DFT results

gaseous Zn(acac)2, name: bis(acetylacetonato)zinc
functional: ωB97M-V//ωB97X-D3(BJ)
cation energy change on optimisation from the neutral molecule's geometry: -0.44 eV

gaseous GeF4(SMe2), name: (dimethyl sulfide)tetrafluorogermanium
functional: ωB97M-V//ωB97X-D3(BJ)
energy of the optimised cation (weakly bound fragments) relative to the cation at the neutral geometry: -1.63 eV

gaseous BCl3(OMe2), name: trichloro(dimethyl ether)boron
functional: ωB97M-V//ωB97X-D3(BJ)
cation energy change on optimisation from the neutral molecule's geometry: -0.54 eV

gaseous SnH2(C2H4), name: (ethylene)dihydridotin
functional: ωB97M-V//ωB97X-D3(BJ)
cation energy change on optimisation from the neutral molecule's geometry: -0.47 eV

gaseous AlMe3(OH2), name: aquatrimethylaluminium
functional: ωB97M-V//ωB97X-D3(BJ)
cation energy change on optimisation from the neutral molecule's geometry: -1.06 eV

gaseous CoF(CO)2, name: dicarbonylfluorocobalt
functional: ωB97M-V//ωB97X-D3(BJ)
cation energy change on optimisation from the neutral molecule's geometry: -0.75 eV

gaseous CNMe, name: methyl isocyanide
functional: ωB97M-V//ωB97X-D3(BJ)
cation energy change on optimisation from the neutral molecule's geometry: -0.08 eV

gaseous MoO2(NH2), name: amidodioxomolybdenum
functional: ωB97M-V//ωB97X-D3(BJ)
cation energy change on optimisation from the neutral molecule's geometry: -0.32 eV
change in anion energy upon geometry optimization from the neutral structure: -0.15 eV

gaseous WOCl4(AsH3), name: (arsine)tetrachlorooxotungsten
functional: ωB97M-V//ωB97X-D3(BJ)
remark: DFT may falsely share the charge between the ion's pieces
energy of the optimised cation (weakly bound fragments) relative to the cation at the neutral geometry: -1.14 eV

gaseous SnMe2(SiH3), name: dimethyl(silyl)tin
functional: ωB97M-V//ωB97X-D3(BJ)
cation energy change on optimisation from the neutral molecule's geometry: -0.83 eV
change in anion energy upon geometry optimization from the neutral structure: -0.67 eV

gaseous Sn(OAc)2, name: bis(acetato)tin
functional: ωB97M-V//ωB97X-D3(BJ)
cation energy change on optimisation from the neutral molecule's geometry: -0.52 eV

gaseous SnCl3(OtBu), name: (tert-butoxo)trichlorotin
functional: ωB97M-V//ωB97X-D3(BJ)
remark: the ion is at best metastable
cation energy change on optimisation from the neutral molecule's geometry: -0.79 eV

gaseous SnF4(NHMe2), name: (dimethylamine)tetrafluorotin
functional: ωB97M-V//ωB97X-D3(BJ)
energy of the optimised cation (weakly bound fragments) relative to the cation at the neutral geometry: -2.45 eV
change in anion energy upon geometry optimization from the neutral structure: -1.32 eV

gaseous BH(OMe), name: hydrido(methoxo)boron
functional: ωB97M-V//ωB97X-D3(BJ)
cation energy change on optimisation from the neutral molecule's geometry: -1.66 eV

gaseous RuCp(allyl), name: (allyl)(cyclopentadienyl)ruthenium
functional: ωB97M-V//ωB97X-D3(BJ)
cation energy change on optimisation from the neutral molecule's geometry: -0.33 eV
change in anion energy upon geometry optimization from the neutral structure: -0.33 eV

gaseous AlMe(CF3), name: methyl(trifluoromethyl)aluminium
functional: ωB97M-V//ωB97X-D3(BJ)
cation energy change on optimisation from the neutral molecule's geometry (cation isomerises): -2.30 eV
change in anion energy upon geometry optimization from the neutral structure: -0.39 eV

gaseous TeOF2, name: difluorooxotellurium
functional: ωB97M-V//ωB97X-D3(BJ)
cation energy change on optimisation from the neutral molecule's geometry: -0.46 eV
change in anion energy upon geometry optimization from the neutral structure: -1.47 eV

gaseous Ti(OMe), name: methoxotitanium
functional: ωB97M-V//ωB97X-D3(BJ)
remark: a ground state's spin is unsure
cation energy change on optimisation from the neutral molecule's geometry: -0.17 eV
change in anion energy upon geometry optimization from the neutral structure: -0.06 eV

gaseous GaMe(dmae), name: (2-dimethylaminoethoxo)(methyl)gallium
functional: ωB97M-V//ωB97X-D3(BJ)
cation energy change on optimisation from the neutral molecule's geometry: -1.29 eV
change in anion energy upon geometry optimization from the neutral structure: -0.59 eV

gaseous ZrCl(NMe2)2, name: chlorobis(dimethylamido)zirconium
functional: ωB97M-V//ωB97X-D3(BJ)
cation energy change on optimisation from the neutral molecule's geometry: -0.12 eV
change in anion energy upon geometry optimization from the neutral structure: -0.08 eV

gaseous TiCpH, name: (cyclopentadienyl)hydridotitanium
functional: ωB97M-V//ωB97X-D3(BJ)
cation energy change on optimisation from the neutral molecule's geometry: -0.13 eV

gaseous TaF4(NCO), name: tetrafluoro(isocyanato)tantalum
functional: ωB97M-V//ωB97X-D3(BJ)
cation energy change on optimisation from the neutral molecule's geometry: -1.34 eV
change in anion energy upon geometry optimization from the neutral structure: -0.53 eV

gaseous Ge(vinyl)2, name: divinylgermanium
functional: ωB97M-V//ωB97X-D3(BJ)
cation energy change on optimisation from the neutral molecule's geometry: -0.49 eV
change in anion energy upon geometry optimization from the neutral structure: -0.09 eV

gaseous Hf(NMe2)3(NEtMe), name: tris(dimethylamido)(ethylmethylamido)hafnium
functional: ωB97M-V//ωB97X-D3(BJ)
cation energy change on optimisation from the neutral molecule's geometry: -0.67 eV

gaseous (CF3)2CHOH, name: hexafluoroisopropanol
functional: ωB97M-V//ωB97X-D3(BJ)
cation energy change on optimisation from the neutral molecule's geometry: -0.79 eV

gaseous AlH2(NH3), name: amminedihydridoaluminium
functional: ωB97M-V//ωB97X-D3(BJ)
cation energy change on optimisation from the neutral molecule's geometry: -0.92 eV

gaseous WOBr, name: bromooxotungsten
functional: ωB97M-V//ωB97X-D3(BJ)
cation energy change on optimisation from the neutral molecule's geometry: -0.54 eV

gaseous GeCl3I, name: trichloroiodogermane
functional: ωB97M-V//ωB97X-D3(BJ)
cation energy change on optimisation from the neutral molecule's geometry: -0.42 eV
change in anion energy upon geometry optimization from the neutral structure: -1.18 eV

gaseous InFCl, name: chlorofluoroindium
functional: ωB97M-V//ωB97X-D3(BJ)
cation energy change on optimisation from the neutral molecule's geometry: -1.08 eV
change in anion energy upon geometry optimization from the neutral structure: -0.52 eV

gaseous MoF4(NH2), name: amidotetrafluoromolybdenum
functional: ωB97M-V//ωB97X-D3(BJ)
cation energy change on optimisation from the neutral molecule's geometry: -0.38 eV
change in anion energy upon geometry optimization from the neutral structure: -0.61 eV

gaseous Zr(NEtMe), name: (ethylmethylamido)zirconium
functional: ωB97M-V//ωB97X-D3(BJ)
remark: a ground state's spin is unsure
cation energy change on optimisation from the neutral molecule's geometry (cation isomerises): -0.15 eV
change in anion energy upon geometry optimization from the neutral structure: -0.11 eV

gaseous BH3(py), name: trihydrido(pyridine)boron
functional: ωB97M-V//ωB97X-D3(BJ)
cation energy change on optimisation from the neutral molecule's geometry: -1.22 eV
change in anion energy upon geometry optimization from the neutral structure: -0.17 eV